With HSE03, we obtain for ScInGa4Al6N12 (P1) (remark: doubtful: it includes the strain energy of another functional's geometry) an energy relative to the composition-weighted average of InGa2Al3N6 and ScGa2Al3N6 in their Cm forms of -2.089 meV atom⁻¹.